Calculated properties

Task: estimate the DFT-r2SCAN result for the O interstitial solute at the 70° (10 -6 -4 1)/(8 -6 -2 -9) asymmetric GB in hcp-Ru (site ranked 71 of 137 from the most stable by a learned potential, 0.99 solute atoms per nm²) (remark: not checked against measurements).
Answer: segregation energy vs. lowest-energy bulk site in Ru (E_seg < 0: bound) -1.10 eV